Calculated properties

SrCaMo2O8 (space group I-4m2) by r2SCAN meta-GGA -> me* in the ab plane 1.4 m_0, effective electron mass in the c direction 1.2 m_0
Rb2BeGeSe4 (space group Fddd) by r2SCAN+rVV10 -> electron effective mass me* along the a direction 0.82 m_0, electron effective mass along the b axis 3.7 m_0, effective electron mass in the c direction 4.5 m_0
AgPtScO4 (space group Imma) by r2SCAN meta-GGA -> electron effective mass along the b axis 0.74 m_0, electron effective mass me* along the a direction 0.92 m_0, effective electron mass in the c direction 0.99 m_0
Cs3F9HgK2 (space group P-3m1) by r2SCAN meta-GGA -> me* in the ab plane 13 m_0, effective electron mass in the c direction 14 m_0
GaO4Ru (space group P2_1/c) by r2SCAN meta-GGA -> me* at 11° from the (100) plane normal 1.2 m_0, electron effective mass along the b axis 4.8 m_0, electron effective mass at 11° from the c axis 5.1 m_0
K2PdCl2F4 (space group I4/mmm) by r2SCAN meta-GGA -> me* in the ab plane 2.0 m_0, effective electron mass in the c direction 0.32 m_0
Cs2USe3 (space group C2/m) by r2SCAN+rVV10 -> electron effective mass perpendicular to that direction 7.0 m_0
LiNpO8Sb2 (space group Cmmm) by r2SCAN meta-GGA -> effective electron mass in the c direction 0.80 m_0, electron effective mass me* along the a direction 1.2 m_0, electron effective mass along the b axis 5.8 m_0